Computed values

DFT-HSE06 gives the Si_2Ge≡Ge• dangling bond with added F, near the SiO2/relaxed Si0.75Ge0.25(001) interface (distance from interface 1 into the Si0.75Ge0.25: 1.4 Å) (remark: one site in one model; shallow levels aren't counted; a lower structure may be missing) a stable charge across the gap of Si0.75Ge0.25 of 0.00 e.